Calculated properties

| formula | symmetry | system | functional | remark | result | lab value |
|---|---|---|---|---|---|---|
| fluorite-type barium chloride | - | - | PBE0@PBE | - | calculated band gap 7.5 eV | - |
| Mn2ZnAl | P4/mmm | (110) surface, 5.7 Å film | DFT (PBEsol) | - | density of states within about 0.2 eV of the Fermi level 0.834 states/eV per atom; spin polarisation near the Fermi level -25.39 %; largest spin moment on one atom 3.052 μB | - |
| Pb3Sn2SeTe4 | I4mm | (100) surface, 8.9 Å film | DFT (PBEsol) | - | ionization energy 4.5 eV | - |
| wurtzite magnesium selenide | P63mc | - | PET-MAD-S 1.6 (machine-learned potential) | - | formation energy -1.5 eV/atom | MgSe (phase not stated): formation enthalpy -272.9 kJ/mol |
| Mg2ZrO4 | Imma | Ti substituting for Zr, 1 in 4 | DFT (PBEsol) | - | substitution energy 0.7 eV | - |
| HfMoC | P31m | B incorporated on the C sublattice (BC) (site 1 of 2), on 1 of 9 sublattice sites | vdW-DF | doubtful: it includes the strain energy of another functional's geometry | substitution energy 0.6 eV | - |
| InAlPSb | P3m1 | (11-20) surface plane, 4.3 Å slab | r2SCAN meta-GGA | - | ionization energy 5.6 eV | - |
| GaAl2As3 | P3m1 | neutral As-on-Al antisite (site 2 of 2), 24-atom cell, from the pure elements | r2SCAN meta-GGA | - | formation energy 2.7 eV | - |
| Suzuki-type Li6MgCl8 | - | neutral vacant Cl site (VCl) (5-fold site), 30 atoms per supercell, pure elements as reference | PBE+D3 | doubtful: it includes the strain energy of another functional's geometry | formation energy 4.7 eV | - |
| gallium(II) sulfide | P63mc | 2D sheet, 2 monolayers | RPBE+D3 | - | electron affinity 3.5 eV | - |
| Sc2OSeTe | R3m | (11-20) surface plane, 3.7 Å slab | DFT (PBEsol) | - | electron affinity 4.2 eV | - |
| zinc-blende GeC | F-43m | As substituting for C, 1 in 16 | PBE+D3 | doubtful: it includes the strain energy of another functional's geometry | substitution energy 2.1 eV | - |
| C54 titanium digermanide | Fddd | (100) surface plane, 6.3 Å slab | PW91 | doubtful: it includes the strain energy of another functional's geometry | surface energy 1.5 J/m2 | - |
| AlRhTa2O8 | Imm2 | - | MACE-MPA-0 (machine-learned potential) | - | bulk modulus 196 GPa | - |
| LaSi2TaO8 | I-4m2 | - | MACE-MPA-0+D3(BJ) (machine-learned potential) | - | formation energy -3.1 eV/atom | - |
| Zn4Se3S | Pm-3m | - | DFT-LDA | - | formation energy -0.5 eV/atom | - |
| Ti2Ni2GeSi | Pmn21 | (100) surface, 7.4 Å film | MACE-MPA-0 (machine-learned potential) | - | surface energy 2.2 J/m2 | - |
| Heusler LiAg2Sn | Fm-3m | Cd incorporated on the Ag sublattice (CdAg), x_Cd = 12.5% | DFT (PBE) | - | lattice constant a 6.735 Å; mean distance from the doped site to its 8 nearest neighbours 2.969 Å; change in volume per atom 2.291 % | - |
| Si4CGe3 | Amm2 | As substituting for Ge (site 2 of 2), 1 in 12 | DFT (PBEsol) | - | substitution energy -0.3 eV | - |
| InGaSe2 | Cm | 2D sheet, layer number N = 1 | optB86b-vdW | - | electron affinity 4.4 eV | - |
| HfZrC2 | Pmmn | - | DFT-LDA | - | density of states within about 0.4 eV of the Fermi level 0.149 states/eV per atom | - |
| CsRbPtCl6 | F-43m | - | DFT (PBEsol) | - | mean electron effective mass 0.76 m_e | - |
| GaAl4P4As | Cm | neutral vacant Al site (VAl) (site 4 of 4), supercell size: 30 atoms | DFT (PBE) | doubtful: the moment doesn't fit the electron count, so bands are partly filled on this k-mesh | net spin moment of the cell 2.036 μB; largest spin moment on one atom 0.239 μB | - |
| CoPt | C2/m | (001) surface, 4.4 Å film | MEAM (force field) | - | surface energy 2.4 J/m2 | - |